DFT results

CsPd₂F₅ (space group C2/c, no. 15), Hᵢ[0], 32-atom cell
functional: PBEsol
density of states within about 0.4 eV of the Fermi level: 0.358 states/eV per atom

NbWTi₂O₈ (space group Cmm2, no. 35), V_{Ti}[0] (site 2 of 2), 24-atom cell
functional: r2SCAN
density of states within about 0.4 eV of the Fermi level: 0.373 states/eV per atom